Calculated properties

a single Ag adatom at an A step (with a square microfacet) of Rh(111) by r²SCAN+rVV10 (remark: this method missed its lab check on barriers; the slab's magnetism may be an artefact) => hopping activation energy on the upper side of the step, on the terrace 0.088 eV, edge-diffusion activation barrier at the lower step edge (hop mechanism) 0.294 eV, descent saddle-point energy for the hop mechanism, relative to the upper-edge adsorption site 0.400 eV, ES barrier for descent by hopping, E_saddle(step) − E_saddle(terrace) 0.364 eV
stepped Ir(100) surface with a single Al adatom at a close-packed step by RPBE (remark: the same calculation in r2SCAN+rVV10 missed its lab check on barriers) => hopping activation energy on the upper side of the step, on the terrace 1.035 eV, edge-diffusion activation barrier at the lower step edge (hop mechanism) 0.731 eV, descent saddle-point energy for the hop mechanism, relative to the upper-edge adsorption site 1.258 eV, ES barrier for descent by hopping, E_saddle(step) − E_saddle(terrace) 0.280 eV, energy barrier for an adatom at the upper step edge to descend by exchange with a step-edge atom 1.467 eV, ES barrier for descent by exchange, E_saddle(step) − E_saddle(terrace) 0.489 eV